formula, symmetry, functional, heat of formation [eV atom⁻¹]
Ca5Pd2Tl, "I4/mcm, No. 140", DFT (r2SCAN), -0.58